First-principles data

Task: estimate the r2SCAN+rVV10 with HSE06 band edges result for K on Bi's site in rhombohedral Bi2Se3 in R-3m (remark: spin-orbit coupling matters here, and is left out; this method missed its lab check).
Answer: (0/2−) charge transition level above the VBM 0.09 eV and (0/2−) charge transition level below the CBM 0.72 eV

Q: What does DD-RSH-CAM give for a Gd_Al center in Al7 B1 N8 in Cm, no. 8 (an ordered alloy, on the 4b site with 4 N neighbours at a mean 1.90 Å) (remark: the carriers may be the host's own; 4f levels left out)?
A: The (2+/0) charge transition level above the VBM is 1.43 eV, the (2+/0) charge transition level below the CBM is 4.46 eV, the (0/−) charge transition level above the VBM is 4.70 eV and the (0/−) charge transition level below the CBM is 1.20 eV.

Task: estimate the HSE06 result for an Ag_Al center in ordered Ga0.5Al0.5Sb in P-4m2, no. 115 (an ordered alloy) (remark: spin-orbit coupling matters here, and is left out; may be too deep; less sure for a partly filled d or f shell).
Answer: (−/2−) charge transition level above the VBM 0.54 eV and (−/2−) charge transition level below the CBM 0.55 eV

Q: What does r2SCAN give for B on Si's site next to Mg on Si's site in β-Si3N4 in P63/m (in its lowest form at each charge) (remark: the pair may not be bound; not checked against measurements)?
A: The (2−/3−) charge transition level above the VBM is 2.06 eV, the ∂(ε(-2/-3) − E_VBM)/∂P is 6 meV/GPa and the pressure derivative of the (-2/-3) level depth below the conduction-band minimum is 8 meV/GPa.

Q: What does HISS give for a V_O center in theta-Al2O3 (on the O site with 3 Al neighbours at a mean 1.83 Å, net spin 0 μB at charge +2 and 1 μB at charge +1) (remark: one charge is never the lowest (negative U); this method missed its lab check)?
A: The (2+/+) charge transition level above the VBM is 4.36 eV and the (2+/+) charge transition level below the CBM is 3.48 eV.

Q: What does r2SCAN with HSE06 band edges give for a Ge_S center in zinc-blende ZnS in F-43m, no. 216 (remark: may be too deep; the host's gap may be too narrow)?
A: The (+/0) charge transition level above the VBM is 1.21 eV and the (+/0) charge transition level below the CBM is 2.17 eV.

Q: What does DD-r2SCAN give for the (N_O–Ti_Mg) defect complex in Mg1 O1 (in its lowest form at each charge) (remark: not checked against measurements)?
A: The (0/−) charge transition level above the VBM is 7.20 eV, the ∂(ε(0/-1) − E_VBM)/∂P is 26 meV/GPa and the pressure derivative of the (0/-1) level depth below the conduction-band minimum is 39 meV/GPa.

Task: estimate the r2SCAN with HSE06 band edges result for Re on Hf's site in HfO2 in Pca21 (remark: spin-orbit coupling matters here, and is left out; less sure for a partly filled d or f shell; an unsure finite-size correction; the host's gap may be too narrow).
Answer: (3−/5−) charge transition level above the VBM 5.08 eV and (3−/5−) charge transition level below the CBM 1.00 eV

Q: What does r2SCAN give for an added Fe atom in a-Si3N4 (mean over cells' lowest sites) (remark: not checked against measurements; a learned potential made the glass; the guest binds to a flaw of the glass in some cells; charge or spin leaves the guest in some cells; an electronic state is unsure)?
A: The (+/0) charge transition level above the VBM is 1.51 eV and the (0/−) charge transition level above the VBM is 2.19 eV.

Q: What does HSE06 give for Ta on Zr's site in monoclinic ZrO2 in P21/c (net spin 0 μB at charge +1 and 1 μB at charge 0)?
A: The (+/0) charge transition level above the VBM is 4.61 eV and the (+/0) charge transition level below the CBM is 0.68 eV.

Q: What does r2SCAN give for the (V_Al–H_i) defect complex in Al1 As1 (in its lowest form at each charge) (remark: the spin is unsure; not checked against measurements)?
A: The (0/−) charge transition level above the VBM is 0.53 eV, the ∂(ε(0/-1) − E_VBM)/∂P is -13 meV/GPa and the pressure derivative of the (0/-1) level depth below the conduction-band minimum is -7 meV/GPa.

Task: estimate the DD-r2SCAN result for vanadium (V, which isn't a vacancy) on Si's site next to interstitial C in 4H-SiC in P63mc (in its lowest form at each charge) (remark: the spin is unsure; not checked against measurements).
Answer: (+/0) charge transition level above the VBM 1.41 eV, ∂(ε(+1/0) − E_VBM)/∂P 8 meV/GPa and pressure derivative of the (+1/0) level depth below the conduction-band minimum -5 meV/GPa

Q: What does HSE06 give for interstitial Mg in Aurivillius-phase SrBi2Ta2O9 in Cmc21 (remark: a lower state may be missing; the host's gap is unsure; this method missed its lab check)?
A: The (2+/0) charge transition level above the VBM is 3.61 eV and the (2+/0) charge transition level below the CBM is 0.15 eV.

Task: estimate the r2SCAN result for a P_O center in beta-Ga2O3 in C2/m, no. 12 (on the O site with 4 Ga neighbours at a mean 2.01 Å, and after taking an electron on the O site with 3 Ga neighbours at a mean 1.87 Å, net spin 0 μB at charge +7 and 1 μB at charge +6) (remark: it has rearranged away from the named sites; the same atoms are lower as another defect; one charge is never the lowest (negative U); an unsure charge correction; this method missed its lab check).
Answer: (7+/6+) charge transition level above the VBM 0.63 eV and (7+/6+) charge transition level below the CBM 2.39 eV

Task: estimate the DD-r2SCAN result for Au on Ge's site in diamond-cubic Ge in Fd-3m (in its lowest form at each charge) (remark: the spin is unsure).
Answer: (+/0) charge transition level above the VBM 0.04 eV, ∂(ε(+1/0) − E_VBM)/∂P 4 meV/GPa and pressure derivative of the (+1/0) level depth below the conduction-band minimum 44 meV/GPa
In experiments on Ge (Fd-3m), the defect level above the valence band is 0.05 eV (for Au, donor level).

Task: estimate the r2SCAN+rVV10 with HSE06 band edges result for a Ru_i center in ordered AlSb0.5As0.5 in P-4m2, no. 115 (an ordered alloy) (remark: a lower state may be missing; spin-orbit coupling matters here, and is left out; less sure for a partly filled d or f shell; a charge may not be stable).
Answer: (2+/+) charge transition level above the VBM 0.29 eV and (2+/+) charge transition level below the CBM 1.05 eV

Task: estimate the DD-r2SCAN result for a vacancy of Se next to interstitial H in zinc-blende ZnSe in F-43m (in its lowest form at each charge) (remark: not checked against measurements).
Answer: (+/−) charge transition level above the VBM 2.18 eV, ∂(ε(+1/-1) − E_VBM)/∂P -58 meV/GPa and pressure derivative of the (+1/-1) level depth below the conduction-band minimum 128 meV/GPa

Q: What does r2SCAN with HSE06 band edges + a hydrogenic model with r2SCAN's band mass give for interstitial Au in rutile GeO2 in P42/mnm (remark: a lower state may be missing; spin-orbit coupling matters here, and is left out; not converged with the cell's size; less sure for a partly filled d or f shell; the host's gap may be too narrow)?
A: The (+/0) charge transition level above the VBM is 3.73 eV and the (+/0) charge transition level below the CBM is 0.02 eV.

Task: estimate the HSE06 on r2SCAN geometries result for an interstitial Ag atom in organosilicate glass (SiCOH) with CH3:Si = 1:1 (mean over cells' lowest sites) (remark: not checked against measurements; the glass is a bond-switching model; an electronic state is unsure; this method may prefer other sites; inside a band).
Answer: (2+/+) charge transition level above the VBM -0.90 eV

Task: estimate the DD-r2SCAN result for vanadium substituting for Y in cubic Y2O3 in Ia-3, no. 206 (in its lowest form at each charge) (remark: its two charges lie on unlike sites or axes; not checked against measurements).
Answer: (+/0) charge transition level above the VBM 2.96 eV, ∂(ε(+1/0) − E_VBM)/∂P 17 meV/GPa and pressure derivative of the (+1/0) level depth below the conduction-band minimum 12 meV/GPa

Task: estimate the r2SCAN+rVV10 + SOC result for the adsorbed Ni atom on suspended monolayer GeS with the puckered, black-phosphorus-like structure (remark: the same atoms are lower as another defect; such values missed their lab check).
Answer: (+/0) charge transition level above the VBM 0.16 eV, (+/0) charge transition level below the CBM 1.80 eV, Fermi-level position of the +1/0 charge-state transition, with the vacuum level as zero -5.18 eV, (0/−) charge transition level above the VBM 1.49 eV, (0/−) charge transition level below the CBM 0.47 eV and Fermi-level position of the 0/-1 charge-state transition, with the vacuum level as zero -3.85 eV

Q: What does DD-RSH-CAM give for a Co_i center in ordered Mg0.5Zn0.5Se in P-4m2, no. 115 (an ordered alloy) (remark: a lower state may be missing; less sure for a partly filled d or f shell; this method missed its lab check)?
A: The (2+/+) charge transition level above the VBM is 2.38 eV and the (2+/+) charge transition level below the CBM is 1.37 eV.

Q: What does DD-RSH-CAM give for a C_Hf center in Hf1 O4 Si1 in I4_1/amd, no. 141?
A: The (+/0) charge transition level above the VBM is 2.42 eV, the (+/0) charge transition level below the CBM is 6.47 eV, the (0/−) charge transition level above the VBM is 5.08 eV, the (0/−) charge transition level below the CBM is 3.81 eV, the (−/2−) charge transition level above the VBM is 5.93 eV and the (−/2−) charge transition level below the CBM is 2.97 eV.

Task: estimate the r2SCAN+rVV10 on r2SCAN geometries result for Ge_i in a-SiBCN:H (8% H) (mean over cells' lowest sites) (remark: not checked against measurements; the glass is a bond-switching model; the guest binds to a flaw of the glass in some cells; charge or spin leaves the guest in some cells; a charge between them is left out, as it didn't stay on the guest; inside a band).
Answer: (4+/2+) charge transition level above the VBM -0.82 eV

Q: What does PBEsol on r2SCAN geometries give for an added Sn atom in a-Si4O5N2 (mean over cells' lowest sites) (remark: not checked against measurements; a learned potential made the glass; charge or spin leaves the guest in some cells)?
A: The (2+/+) charge transition level above the VBM is 1.54 eV and the (+/0) charge transition level above the VBM is 1.68 eV.

Q: What does HSEsol give for the (F_O–V_La) defect complex in rhombohedral LaAlO3 (in its lowest form at each charge) (remark: not checked against measurements)?
A: The (−/2−) charge transition level above the VBM is 0.57 eV.

Q: What does HISS give for a Pd_C center in C in Fd-3m, no. 227 (net spin 0 μB at charge +2 and 1 μB at charge +1) (remark: this method missed its lab check)?
A: The (2+/+) charge transition level above the VBM is 1.11 eV and the (2+/+) charge transition level below the CBM is 4.91 eV.

Q: What does HSE06 give for a N_i center in 2H-MoTe2 (remark: not converged with the cell's size; a lower state may be missing; this method missed its lab check)?
A: The (0/−) charge transition level above the VBM is 0.86 eV and the (0/−) charge transition level below the CBM is 0.35 eV.

Q: What does HSE06 give for a Sn_P center in ordered Ga0.25Al0.75P in P-43m, no. 215 (an ordered alloy) (remark: not checked against measurements)?
A: The (+/0) charge transition level above the VBM is 0.51 eV, the (+/0) charge transition level below the CBM is 1.80 eV, the (0/−) charge transition level above the VBM is 1.06 eV and the (0/−) charge transition level below the CBM is 1.24 eV.

Q: What does DD-RSH-CAM + a hydrogenic model with r2SCAN's band mass give for an Ag_i center in greenockite (CdS) (remark: a lower state may be missing; less sure for a partly filled d or f shell; this method missed its lab check)?
A: The (+/0) charge transition level above the VBM is 2.78 eV and the (+/0) charge transition level below the CBM is 0.03 eV.

Q: What does r2SCAN with HSE06 band edges give for a C_i center in ordered Mg0.125Zn0.875Se in F-43m, no. 216 (an ordered alloy) (remark: a lower state may be missing; the host's gap may be too narrow)?
A: The (2+/+) charge transition level above the VBM is 0.43 eV, the (2+/+) charge transition level below the CBM is 2.06 eV, the (+/0) charge transition level above the VBM is 1.01 eV, the (+/0) charge transition level below the CBM is 1.48 eV, the (0/−) charge transition level above the VBM is 1.99 eV and the (0/−) charge transition level below the CBM is 0.51 eV.

Task: estimate the DD-RSH-CAM result for an Ag_Ga center in Ga1 Sb1 (remark: an unsure finite-size correction; spin-orbit coupling matters here, and is left out; may be too deep; less sure for a partly filled d or f shell; a charge may not be stable).
Answer: (0/−) charge transition level above the VBM 0.24 eV, (0/−) charge transition level below the CBM 0.77 eV, (−/2−) charge transition level above the VBM 0.46 eV and (−/2−) charge transition level below the CBM 0.55 eV